Mg3Mn3Se4Te2 (P3m1)
functional: DFT (r2SCAN)
remark: not the ground state
net magnetic moment μ: 1.25 μB/atom

Co2MgTa (P4/mmm), (001)-plane biaxial strain: +0.8%
functional: HISS
net magnetic moment μ: 0.57 μB/atom

LiNiPd6Pt4 (I4/mmm)
functional: DFT (PBEsol)
net magnetic moment μ: 0.15 μB/atom

Ir2Mn (Cmmm)
functional: vdW-DF-C09
net magnetic moment μ: 0.79 μB/atom